* triclinic F5 Ni2 (P-1, no. 2): r2SCAN+U density 4.67 g/cm³, energy above competing phases 47 meV/atom